Computed values

Q: What does r2SCAN on HSE06 geometries give for the complex formed by an yttrium-for-hafnium substitution and an yttrium-for-hafnium substitution in monoclinic HfO₂ (charge -1, spin 1/2, about C1 symmetry, nucleus: Hf with 7 O at 2.04 to 2.26 Å, 3.89 Å from the atom with the most spin) (remark: a lower, rearranged state exists)?
A: The Voronoi atomic spin population ρ is -0.001 electrons.